{"formula": "SrRuP2O8", "sg": "C2/m", "case": "point defect Si_P, 1 in every 6 substituted", "xc": "r2SCAN", "net spin magnetisation per cell [μ_B]": 7, "maximum local spin moment [μ_B]": 1.423}
{"formula": "CuH3NCl", "sg": "I213", "case": "point defect S_Cl, 1 in every 8 substituted", "xc": "r2SCAN", "net spin magnetisation per cell [μ_B]": 1, "maximum local spin moment [μ_B]": 0.204}
{"formula": "chalcopyrite magnesium germanium phosphide", "case": "point defect Zr_Mg, 1 in every 10 substituted", "xc": "PBEsol", "net spin magnetisation per cell [μ_B]": 2, "maximum local spin moment [μ_B]": 0.586}
{"formula": "magnesium yttrium oxide (MgY2O4)", "sg": "Imma", "case": "point defect Zr_Y (6-fold site), 1 in every 8 substituted", "xc": "SOGGA11", "remark": "doubtful", "net spin magnetisation per cell [μ_B]": 0.000, "maximum local spin moment [μ_B]": 0.000}
{"formula": "InN", "sg": "F-43m", "case": "Li substituting for In, 1 in 27", "xc": "PBEsol", "remark": "doubtful", "net spin magnetisation per cell [μ_B]": 0.158, "maximum local spin moment [μ_B]": 0.020}
{"formula": "magnesium titanium indium sulfide (Mg2TiIn3S8)", "sg": "R-3m", "case": "point defect V_S× (next to 3 In and 1 Mg), 28-atom supercell", "xc": "r2SCAN", "net spin magnetisation per cell [μ_B]": 2, "maximum local spin moment [μ_B]": 0.834}
{"formula": "C40 chromium disilicide", "sg": "P6222", "case": "point defect Co_Si, 1 in every 18 substituted", "xc": "PBEsol", "remark": "doubtful: the moment doesn't fit the electron count, so bands are partly filled on this k-mesh", "net spin magnetisation per cell [μ_B]": 2.852, "maximum local spin moment [μ_B]": 0.732}
{"formula": "ScAlN2", "sg": "P4mm", "case": "neutral Al vacancy (site 1 of 3), 48-atom cell", "xc": "BEEF-vdW", "remark": "doubtful: the moment doesn't fit the electron count, so bands are partly filled on this k-mesh", "net spin magnetisation per cell [μ_B]": 1.122, "maximum local spin moment [μ_B]": 0.123}
{"formula": "lanthanum yttrium aluminum oxide (La2YAlO6)", "sg": "R-3", "case": "point defect Ca_Y, 1 in every 4 substituted", "xc": "BLYP", "remark": "doubtful", "net spin magnetisation per cell [μ_B]": 0.230, "maximum local spin moment [μ_B]": 0.011}
{"formula": "Ba2RuInO6", "sg": "Fm-3m", "case": "Sn substituting for In, 1 in 4", "xc": "PBEsol", "remark": "not the ground state", "net spin magnetisation per cell [μ_B]": 11.07, "maximum local spin moment [μ_B]": 1.562}
{"formula": "stannite Ag2CdSnSe4", "case": "point defect Bi_Se, 1 in every 20 substituted", "xc": "r2SCAN+rVV10", "remark": "doubtful: the moment doesn't fit the electron count, so bands are partly filled on this k-mesh", "net spin magnetisation per cell [μ_B]": 0.750, "maximum local spin moment [μ_B]": 0.240}
{"formula": "MgCd3Te4", "sg": "Pm", "case": "In substituting for Cd (site 3 of 3), 1 in 12", "xc": "TM", "remark": "doubtful: the moment doesn't fit the electron count, so bands are partly filled on this k-mesh", "net spin magnetisation per cell [μ_B]": 0.750, "maximum local spin moment [μ_B]": 0.174}
{"formula": "lithium niobite (LiNbO2)", "sg": "P63/mmc", "case": "point defect Ni_Nb, 1 in every 8 substituted", "xc": "AM05+SOC", "remark": "doubtful: the moment doesn't fit the electron count, so bands are partly filled on this k-mesh", "net spin magnetisation per cell [μ_B]": 2.49, "maximum local spin moment [μ_B]": 0.999, "largest magnitude of the atomic orbital moment μL [μ_B]": 0.122}
{"formula": "MgSeO4", "sg": "I-4", "case": "V substituting for Se, 1 in 8", "xc": "PBEsol", "net spin magnetisation per cell [μ_B]": 1, "maximum local spin moment [μ_B]": 0.224}
{"formula": "aluminium vanadate (AlVO4)", "sg": "Pnc2", "case": "point defect N_O (next to 2 Al and 1 V), 1 in every 16 substituted", "xc": "r2SCAN+D3(BJ)-ATM", "net spin magnetisation per cell [μ_B]": 1, "maximum local spin moment [μ_B]": 0.675}
{"formula": "Li9NS3", "sg": "Pm-3m", "case": "neutral N-on-S antisite, 52-atom cell", "xc": "PBEsol+SOC", "net spin magnetisation per cell [μ_B]": 0.999, "maximum local spin moment [μ_B]": 0.397, "largest magnitude of the atomic orbital moment μL [μ_B]": 0.002}
{"formula": "MgZn2Se3", "sg": "I-4m2", "case": "Cu substituting for Mg, 20% Cu", "xc": "r2SCAN+rVV10", "net spin magnetisation per cell [μ_B]": 1, "maximum local spin moment [μ_B]": 0.317}
{"formula": "BaMg2As2O8", "sg": "R-3", "case": "Mo substituting for As, 1 in 8", "xc": "r2SCAN+D3(BJ)-ATM", "net spin magnetisation per cell [μ_B]": 1}
{"formula": "ordered Sn0.4375Ge0.4375Si0.125", "sg": "P3m1", "case": "point defect V_Ge× (site 3 of 7), 48-atom supercell", "xc": "SOGGA11", "net spin magnetisation per cell [μ_B]": 0.000, "maximum local spin moment [μ_B]": 0.000}
{"formula": "cesium rubidium potassium antimonide (Cs3RbK2Sb2)", "sg": "P3m1", "case": "point defect Ba_K (site 1 of 2), 1 in every 8 substituted", "xc": "r2SCAN+D4", "remark": "doubtful: the moment doesn't fit the electron count, so bands are partly filled on this k-mesh", "net spin magnetisation per cell [μ_B]": 0.750, "maximum local spin moment [μ_B]": 0.130}
{"formula": "Li4Mn2Br7Cl", "sg": "Imm2", "case": "far pair", "xc": "PBEsol+U", "net spin magnetisation per cell [μ_B]": 20, "maximum local spin moment [μ_B]": 4.611}
{"formula": "Hf3Zr2SSe9", "sg": "P3m1", "case": "point defect Cl_Se (site 1 of 9), 1 in every 36 substituted", "xc": "optPBE-vdW", "remark": "doubtful", "net spin magnetisation per cell [μ_B]": 0.300, "maximum local spin moment [μ_B]": 0.052}
{"formula": "chalcopyrite copper aluminum telluride", "case": "point defect Ta_Al, 1 in every 8 substituted", "xc": "PBEsol", "net spin magnetisation per cell [μ_B]": 2, "maximum local spin moment [μ_B]": 1.155}
{"formula": "CsZn4P2As", "sg": "P4/mmm", "case": "point defect V_As×, 32-atom supercell", "xc": "LDA", "remark": "doubtful", "net spin magnetisation per cell [μ_B]": 0.001, "maximum local spin moment [μ_B]": 0.000}
{"formula": "GeAs2Te4", "sg": "R-3m", "case": "point defect Fe_Ge, x_Fe = 25%", "xc": "r2SCAN+rVV10", "net spin magnetisation per cell [μ_B]": 4, "maximum local spin moment [μ_B]": 3.307}
{"formula": "Rh2O3(II)-type iron(III) oxide", "case": "point defect Mn_Fe, 1 in every 16 substituted", "xc": "r2SCAN", "net spin magnetisation per cell [μ_B]": 77, "maximum local spin moment [μ_B]": 4.052}
{"formula": "ilmenite-type ZnTiO3", "sg": "R-3", "case": "Ir substituting for Ti, 1 in 8", "xc": "PBEsol", "net spin magnetisation per cell [μ_B]": 1, "maximum local spin moment [μ_B]": 0.458}
{"formula": "LaScB2O6", "sg": "R-3", "case": "point defect Hf_Sc, 1 in every 4 substituted", "xc": "r2SCAN", "net spin magnetisation per cell [μ_B]": 1, "maximum local spin moment [μ_B]": 0.112}
{"formula": "magnesium cadmium zinc selenide (Mg2CdZn2Se5)", "sg": "P1", "case": "point defect V_Mg× (site 2 of 2), 30-atom supercell", "xc": "PBEsol", "remark": "doubtful: the moment doesn't fit the electron count, so bands are partly filled on this k-mesh", "net spin magnetisation per cell [μ_B]": 1.174, "maximum local spin moment [μ_B]": 0.208}
{"formula": "InAl3PAs3", "sg": "P3m1", "case": "point defect V_As× (site 2 of 3), 32-atom supercell", "xc": "HSE06", "remark": "doubtful", "net spin magnetisation per cell [μ_B]": 0.500, "maximum local spin moment [μ_B]": 0.040}
{"formula": "orthorhombic antimony triselenide", "case": "point defect Ti_Sb (3-fold site), 1 in every 16 substituted", "xc": "optB88-vdW", "net spin magnetisation per cell [μ_B]": 1, "maximum local spin moment [μ_B]": 0.865}
{"formula": "zirconium orthosilicate (ZrSiO4)", "sg": "I41/amd", "case": "point defect Mg_Si, 1 in every 6 substituted", "xc": "LDA", "net spin magnetisation per cell [μ_B]": 1.998, "maximum local spin moment [μ_B]": 0.248}